Compound, Symmetry, Method, Result
tetragonal Al4Co, I4/mmm, PBEsol, K0 108 GPa
tetragonal Ge5C3, P-4m2, HISS, calculated band gap 0.00 eV